cubic KMgF3(110) with a C49 ZrSi2(021) overlayer, fit 2
functional: r2SCAN+rVV10
shortest distance across the interface: 2.30 Å
potential step due to the interface dipole: 1.38 eV

triclinic HfZrO4(001) [baddeleyite (001)] with a fcc Cu(110) overlayer, fit 2
functional: r2SCAN+rVV10
shortest distance across the interface: 1.92 Å
potential step due to the interface dipole: 0.308 eV

Y6C3Se2 (C2/m, monoclinic)
functional: r2SCAN
energy liberated by reaction with solid Al: 1.06 eV per Al atom
mass of Al taken up in step 1 relative to initial sample mass: 2.1 %

In(101) on TiO2(110) (rutile structure)
functional: r2SCAN+rVV10
equilibrium interfacial distance d_0: 2.10 Å

Fm-3m Rh(110) on P21/c Sr2B2O5(001)
functional: r2SCAN+rVV10
remark: this method failed a lab check: work of separation
work of separation: 1.60 J m-2

SrCd2Ga2 (I4/mmm)
functional: r2SCAN
shear modulus: 33 GPa
elastic modulus: 82 GPa

polar orthorhombic ZrO2(100) with a face-centered cubic Au(111) overlayer, fit 4
functional: r2SCAN+rVV10
shortest distance across the interface: 2.32 Å
potential step due to the interface dipole: 0.441 eV

GaAsSb (Sb fraction 0.1875)/GaAs heterojunction, (001) orientation, at the in-plane lattice constant of GaAs0.8125Sb0.1875
functional: HSE06+SOC
conduction band offset of GaAs with respect to GaAs0.8125Sb0.1875: -0.00515 eV
valence band offset of GaAs0.8125Sb0.1875 with respect to GaAs: 0.155 eV
computed bandgap of GaAs0.8125Sb0.1875: 0.935 eV
computed bandgap of GaAs: 1.08 eV

face-centered cubic Al(110) on a tetragonal SrMoO4(112) substrate, fit 4
functional: r2SCAN+rVV10 with HSE06 band edges
remark: this method failed a lab check: a barrier's change between two metals on one substrate
n-SBH: 0.377 eV
p-SBH: 4.80 eV

CaNi2P2 (I4/mmm, tetragonal)
functional: r2SCAN
W_adh with Cu(111) (DFT, r²SCAN): 1.62 J m-2
specific interfacial energy in contact with copper (111) using the r2SCAN functional: 0.92 J m-2
ratio of work of adhesion to work of cohesion for the interface with Cu(111) (DFT-r2SCAN): 0.515

rhombohedral MoS2(0001) with a cubic GaN(111)A overlayer
functional: r2SCAN+rVV10
work of separation: 0.603 J m-2
shortest distance across the interface: 1.59 Å
potential step due to the interface dipole: -0.166 eV

Fm-3m Pb(100) on P-4m2 Si3Ge(110) [diamond structure (100)]
functional: r2SCAN+rVV10 with HSE06 band edges
remark: this method failed a lab check: a barrier's change between two metals on one substrate
n-SBH: 0.721 eV
p-SBH: 0.104 eV

monoclinic PbTi3O7(001) with a hexagonal MoS2(0001) overlayer
functional: r2SCAN+rVV10
work of separation: 0.302 J m-2
shortest distance across the interface: 2.79 Å
potential step due to the interface dipole: -0.139 eV

In0.5625Ga0.4375As0.625P0.375/AlGaAs (Al fraction 0.1875) heterojunction, (001) orientation, at the in-plane lattice constant of GaAs
functional: HSE06+SOC
conduction band offset of Al0.1875Ga0.8125As with respect to In0.5625Ga0.4375As0.625P0.375: 0.343 eV
valence band offset of In0.5625Ga0.4375As0.625P0.375 with respect to Al0.1875Ga0.8125As: 0.109 eV
computed bandgap of In0.5625Ga0.4375As0.625P0.375: 1.08 eV
computed bandgap of Al0.1875Ga0.8125As: 1.53 eV

zinc-blende BN(100) with a cubic HfN(100) overlayer
functional: r2SCAN+rVV10
shortest distance across the interface: 2.04 Å
potential step due to the interface dipole: -4.32 eV

hexagonal BeO(11-20) with a cubic ScAl3(100) overlayer
functional: r2SCAN+rVV10
shortest distance across the interface: 2.20 Å
potential step due to the interface dipole: 0.466 eV